HSE06 hybrid DFT run on Zr2Hf2CN3 in P-3m1, #164 finished: bulk modulus = 261 GPa
HSE03 run on Sr2CuPdAl6 in Amm2 finished: bulk modulus = 67 GPa
GGA-PBEsol run on Cu2IrMg in P4/mmm, #123 finished: bulk modulus = 164 GPa
PET-MAD-S 1.6+D3(BJ) (machine-learned potential) run on Al4Ga3N7 in R3m, #160 finished: bulk modulus = 197 GPa